Computed values

According to r²SCAN, Si substituting for Al in GaAl2BP4 in Amm2 (1 in 8) has a ΔE_sub of 1.56 eV.

According to r²SCAN, a neutral Mg-on-La antisite in MgLaPd in P-62m (27-atom cell, from the pure elements) has an energy of formation of 0.87 eV.

At the r²SCAN level, a (001) film of AuBiO2 (about 12 Å thick (on the ordered crystal's own axes), with Sb for the outermost Bi) shows a valence band maximum below the vacuum level of 5.39 eV.

At the r²SCAN+rVV10+SOC level, Cu_Nb in A15 Nb3Si (1 in 24) shows a DOS within ~0.4 eV of EF of 0.823 states/eV per atom.

At the DFT-LDA level, a sheet of ZrTiSe2Te2 in P2/m (2 layers) shows a DOS within ~0.2 eV of EF of 0.293 states/eV per atom.

According to HSE, neutral Pt_Ti in Pt9Ti2Zr in No. 123 (24-atom cell) (remark: doubtful: the average over energy may be far from the value at the Fermi level itself, and can even change the other way) has a DOS within ~0.4 eV of EF of 0.371 states/eV per atom.

At the r²SCAN level, neutral Ni_C in AuNi3C in No. 221 (35-atom cell) shows a DOS within ~0.4 eV of EF of 0.737 states/eV per atom, a spin polarization ratio near the Fermi energy of -5.37 %, a total magnetic moment per cell of 0.819 μ_B and a max. atomic spin moment ms of 0.379 μ_B.

At the GGA-PBEsol level, a (11-20) film of Mg2YAs2 (about 11 Å thick (on the ordered crystal's own axes), with Cd for the outermost Mg) shows a DOS within ~0.2 eV of EF of 0.308 states/eV per atom.

According to PET-MAD-S 1.6 (machine-learned potential), Ti2GaC in R-3m has a lowest Γ-point phonon frequency excluding acoustic modes (imaginary reported as negative) of 136.3 cm⁻¹.

At the DFT-LDA level, a two-dimensional crystal of GST124 in No. 160 (1 layer) (remark: doubtful) shows an electron affinity of 4.92 eV.

At the vdW-DF2 level, Hf_Zr in CuZrGe in No. 62 (1 in 8) shows a DOS within ~0.4 eV of EF of 0.442 states/eV per atom.

According to GGA-PBEsol, Au_Ni in CuAl2-type NiTa2 (1 in 8) has a DOS within ~0.4 eV of EF of 0.882 states/eV per atom.